Calculated properties

r²SCAN run on WRhO₄ (Cmmm) finished: bulk elastic modulus = 257 GPa